DFT results

According to GFN1-xTB (tight binding), GeSi (R3m, #160) (+0.5% biaxial strain parallel to (0001)) has an elastic strain energy of 0.551 meV per atom and a mean biaxial stress (tension positive) of 0.753 GPa.
According to HSE06@PBE, CsO2Sb (C2/c, #15) has a theoretical min. direct gap of 3.448 eV.
According to DFT (LDA), gallium(III) sulfide (R-3c, #167) (lattice fixed to that of In2S3) (remark: doubtful) has a density of electronic states g(E) within roughly 0.2 eV on either side of the Fermi level of 0.040 states/eV per atom.
At the PBEsol0 level, CaIn2Si2O8 (P-3c1) shows a theoretical min. direct gap of 5.121 eV.
According to PBE+U, Ba2CrO6Se (Fm-3m, #225) has a unit-cell edge length a of 8.075 Å.
At the PW91 level, a two-dimensional structure of zirconium diselenide shows a ΔE_f of -1.4 eV/atom.
According to DFT-PBE, a sheet of CdCl2 has a theoretical band-gap energy of 3.9 eV.
According to DFT-PBEsol, AgCoSi2 (Pmc21, #26) (-1% biaxial strain parallel to (100)) has a unit-cell edge length a of 3.400 Å, a cell length b of 6.032 Å, a lattice constant c of 5.322 Å, a density of 6.785 g cm⁻³, a mean nearest-neighbour distance of 2.312 Å and a shortest Co–neighbor distance in the first coordination shell of 2.241 Å.
Experiment gives CdS (F-43m) a band gap of 2.42 eV (sphalerite, 298 K). According to DFT-PBE, hawleyite (cadmium sulfide) has a theoretical band-gap energy of 1.2 eV.
At the SevenNet-0 (machine-learned potential) level, Cu3In2AlO6 (C2/m) (at 3 GPa) shows a mean atomic volume of 13 Å3/atom.
According to hybrid DFT (HSE06), Mo3S7SeV (P3m1, #156) has a net magnetic moment μ of 0.1 μB/atom.
At the DFT-PBEsol level, GeHfO8Si2 (Imm2, #44) (under 5 GPa pressure) shows a maximum first-shell bond length around hafnium of 2.034 Å and a volume change of -1.959 %.